Calculated properties

crystal & symmetry & case & theory & remark & conduction band minimum below the vacuum level [eV] \\
\hline
InGaN$_2$(11$\bar{2}$0) surface & P3m1 & 6.7 Å film & PBE+D3(BJ) & - & 4.5 \\
BiSb$_3$SeTe$_5$ & - & neutral point defect V$_{\mathrm{Te}}$ (site 2 of 5) in a sheet, 20-atom cell & LDA & doubtful & 4.5 \\